First-principles data

compound, theory, remark, lg(k∞/s⁻¹) at T = 200 °C, lg(k∞/s⁻¹) at T = 300 °C, lg(k∞/s⁻¹) at T = 400 °C
gas-phase reaction ZnMe(O2CH) → ZnHMe + CO2, transition-state theory on ωB97M(2)//PBE0-D3(BJ), not checked against measurements, -2.9, 0.0, 2.1
gas-phase reaction Sb(OEt)3 → Sb(OH)(OEt)2 + C2H4, transition-state theory on r2SCAN-D4//PBE0-D3(BJ), not checked against measurements, -12.8, -8.2, -5.0
the gas-phase reaction BCl2(NMe2) → BHCl2 + MeN=CH2, transition-state theory on ωB97M(2)//PBE0-D3(BJ), not checked against measurements, -17.2, -11.9, -8.1
gas-phase reaction Mo(OMe)5 → MoH(OMe)4 + HCHO, transition-state theory on PBE0-D3(BJ), not checked against measurements; the saddle lies below the separated products, -8.6, -4.8, -2.1
gas-phase reaction InMe2(NHMe) → InHMe2 + HN=CH2, transition-state theory on r2SCAN-D4//PBE0-D3(BJ), not checked against measurements; the saddle lies below the separated products, -1.5, 1.0, 2.8
gas-phase reaction SiMe2(NMe2)2 → SiHMe2(NMe2) + MeN=CH2, transition-state theory on ωB97M(2)//PBE0-D3(BJ), not checked against measurements, -23.9, -17.4, -12.9
gas-phase reaction W(OMe)6 → WH(OMe)5 + HCHO, transition-state theory on PBE0-D3(BJ), not checked against measurements, -12.4, -7.9, -4.7
gas-phase reaction Ti(NEt2)(OMe)3 → Ti(NHEt)(OMe)3 + C2H4, transition-state theory on CCSD(T)//PBE0-D3(BJ), not checked against measurements, -17.6, -12.2, -8.4